Relaxed structures from a DFT study of NO adsorbed on Al-terminated NiAl(100)

They can include metastable forms and reference structures, such as a clean host or a free molecule. Learned potentials proposed many of the starting structures, and made any amorphous part.

A slab (Al48NNi36O), relaxed in rev-vdW-DF2 with the first 48 atoms held:
86
Lattice="10.3862 0 0 -3.9947 9.5872 0 0 0 22.5" pbc="T T F"
Al 1.997 0.4 6
Al 5.992 1.198 6
Al -0.399 1.997 6
Al 3.595 2.796 6
Al 7.59 3.595 6
Al 1.198 4.394 6
Al 5.193 5.193 6
Al -1.198 5.992 6
Al 2.796 6.791 6
Al 6.791 7.59 6
Al 0.399 8.389 6
Al 4.394 9.188 6
Ni 0 0 7.44
Ni 3.995 0.799 7.44
Ni 7.989 1.598 7.44
Ni 1.598 2.397 7.44
Ni 5.593 3.196 7.44
Ni -0.799 3.995 7.44
Ni 3.196 4.794 7.44
Ni 7.19 5.593 7.44
Ni 0.799 6.392 7.44
Ni 4.794 7.19 7.44
Ni -1.598 7.989 7.44
Ni 2.397 8.788 7.44
Al 1.997 0.4 8.881
Al 5.992 1.198 8.881
Al -0.399 1.997 8.881
Al 3.595 2.796 8.881
Al 7.59 3.595 8.881
Al 1.198 4.394 8.881
Al 5.193 5.193 8.881
Al -1.198 5.992 8.881
Al 2.796 6.791 8.881
Al 6.791 7.59 8.881
Al 0.399 8.389 8.881
Al 4.394 9.188 8.881
Ni 0 0 10.321
Ni 3.995 0.799 10.321
Ni 7.989 1.598 10.321
Ni 1.598 2.397 10.321
Ni 5.593 3.196 10.321
Ni -0.799 3.995 10.321
Ni 3.196 4.794 10.321
Ni 7.19 5.593 10.321
Ni 0.799 6.392 10.321
Ni 4.794 7.19 10.321
Ni -1.598 7.989 10.321
Ni 2.397 8.788 10.321
Al 5.205 5.15 11.748
Al 6.835 7.596 11.749
Al 1.974 0.38 11.784
Al 5.981 1.227 11.791
Al -0.404 1.966 11.781
Al 3.604 2.825 11.784
Al 7.6 3.57 11.792
Al 1.226 4.41 11.781
Al -1.171 5.992 11.792
Al 2.757 6.794 11.765
Al 0.369 8.388 11.791
Al 4.376 9.223 11.765
Ni 4.821 7.172 12.952
Ni 3.932 0.841 13.219
Ni 1.61 2.389 13.231
Ni -0.739 3.955 13.191
Ni 7.193 5.591 13.228
Ni 2.349 8.82 13.24
Ni 3.255 4.881 13.34
Ni 6.333 9.499 13.34
Ni 7.962 1.561 13.371
Ni 5.626 3.232 13.365
Ni 0.822 6.431 13.37
Ni -1.619 7.944 13.366
Al 1.961 0.402 14.631
Al 5.924 1.191 14.646
Al -0.375 1.982 14.618
Al 3.579 2.829 14.631
Al 7.662 3.617 14.643
Al 1.222 4.378 14.618
Al 5.23 5.277 14.637
Al -1.191 5.917 14.643
Al 6.727 7.524 14.637
Al 0.38 8.454 14.646
Al 2.836 6.848 14.655
Al 4.357 9.127 14.656
O 5.476 6.735 15.848
N 4.158 7.613 15.788

A slab (Al48NNi36O), relaxed in rev-vdW-DF2 with the first 48 atoms held:
86
Lattice="10.3862 0 0 -3.9947 9.5872 0 0 0 22.5" pbc="T T F"
Al 1.997 0.4 6
Al 5.992 1.198 6
Al -0.399 1.997 6
Al 3.595 2.796 6
Al 7.59 3.595 6
Al 1.198 4.394 6
Al 5.193 5.193 6
Al -1.198 5.992 6
Al 2.796 6.791 6
Al 6.791 7.59 6
Al 0.399 8.389 6
Al 4.394 9.188 6
Ni 0 0 7.44
Ni 3.995 0.799 7.44
Ni 7.989 1.598 7.44
Ni 1.598 2.397 7.44
Ni 5.593 3.196 7.44
Ni -0.799 3.995 7.44
Ni 3.196 4.794 7.44
Ni 7.19 5.593 7.44
Ni 0.799 6.392 7.44
Ni 4.794 7.19 7.44
Ni -1.598 7.989 7.44
Ni 2.397 8.788 7.44
Al 1.997 0.4 8.881
Al 5.992 1.198 8.881
Al -0.399 1.997 8.881
Al 3.595 2.796 8.881
Al 7.59 3.595 8.881
Al 1.198 4.394 8.881
Al 5.193 5.193 8.881
Al -1.198 5.992 8.881
Al 2.796 6.791 8.881
Al 6.791 7.59 8.881
Al 0.399 8.389 8.881
Al 4.394 9.188 8.881
Ni 0 0 10.321
Ni 3.995 0.799 10.321
Ni 7.989 1.598 10.321
Ni 1.598 2.397 10.321
Ni 5.593 3.196 10.321
Ni -0.799 3.995 10.321
Ni 3.196 4.794 10.321
Ni 7.19 5.593 10.321
Ni 0.799 6.392 10.321
Ni 4.794 7.19 10.321
Ni -1.598 7.989 10.321
Ni 2.397 8.788 10.321
Al 2.005 0.403 11.76
Al 5.972 1.195 11.772
Al -0.401 2.034 11.762
Al 3.586 2.777 11.772
Al 7.585 3.616 11.772
Al 1.204 4.371 11.771
Al 5.208 5.209 11.772
Al -1.192 5.983 11.767
Al 2.82 6.795 11.771
Al 6.79 7.582 11.76
Al 0.411 8.387 11.767
Al 4.36 9.175 11.762
Ni 10.341 0.03 13.1
Ni 7.95 1.625 13.22
Ni 5.568 3.212 13.191
Ni 3.22 4.777 13.219
Ni 0.844 6.361 13.19
Ni -1.596 7.988 13.188
Ni 4.003 0.756 13.326
Ni 1.624 2.339 13.325
Ni -0.832 4.031 13.297
Ni 7.233 5.602 13.326
Ni 4.857 7.188 13.325
Ni 2.35 8.805 13.297
Al 2.007 0.332 14.617
Al 5.989 1.247 14.64
Al -0.398 2.078 14.606
Al 3.607 2.802 14.638
Al 7.544 3.58 14.64
Al 1.234 4.39 14.609
Al 5.192 5.18 14.638
Al -1.132 6.027 14.647
Al 2.814 6.759 14.609
Al 6.857 7.607 14.618
Al 0.393 8.314 14.647
Al 4.32 9.155 14.607
N 9.904 0.321 15.269
O -3.259 9.098 15.81
